Calculated properties

| crystal | space group | case | theory | work function Φ [eV] |
|---|---|---|---|---|
| ordered W0.6Mo0.4(0 1 0) | Fmmm | 8.9 Å thick film | LDA | 4.75 |